## single H2 molecule in an interstitial position in amorphous 5:1 Ga-Zn oxide, mean over sites beside voids, Fermi level at the conduction band minimum, against H2 gas
HISS results
remark: a learned potential made the glass; not checked against measurements
formation energy (charge 0, where H2 stays whole): 0.24 eV